Task: estimate the PBEsol+D3 result for chalcopyrite copper gallium selenide.
Answer: computed E<sub>g</sub> 0.34 eV
Measurements on it find a band gap of 1.68 eV (bulk).

Q: What does LDA give for CaO2 (C2/c) (-3% biaxial strain in the (001) plane)?
A: The computed E<sub>g</sub> is 2.83 eV.

Q: What does PBEsol give for Bi<sub>3</sub>Nb<sub>4</sub>O<sub>16</sub>Sb (P1, No. 1) (remark: doubtful: the cell isn't fully relaxed)?
A: The static ε<sub>r</sub> is 43.4.

Q: What does PBEsol give for Al<sub>4</sub>NSb<sub>3</sub> (I-42m, No. 121) (ε_[110] = +1.5%, uniaxial)?
A: The D(E) averaged from about 0.2 eV below to about 0.2 eV above E<sub>F</sub> is 0.086 states/eV per atom, the total energy per atom referenced to zero strain is 1.427 meV per atom and the stress along the uniaxial loading direction (positive for tension) is 1.327 GPa.

Q: What does vdW-DF2 give for HgK<sub>2</sub>Se (Fm-3m, No. 225) (remark: without LO-TO splitting)?
A: The highest optical phonon frequency at Γ is 121 cm⁻¹.

Q: What does PBEsol give for Cl<sub>6</sub>KMgP (P312, No. 149)?
A: The volume per atom is 26.9 Å³ per atom.

Q: What does PBEsol give for Ti2Ru4RhAl3 (P4mm)?
A: The computed E<sub>g</sub> is 0.00 eV.

Task: estimate the HSE06 result for eta-AuSn<sub>4</sub> (Ccce, No. 68).
Answer: lowest q = 0 optical phonon frequency ν<sub>opt</sub> (minus sign if imaginary) 33.44 cm⁻¹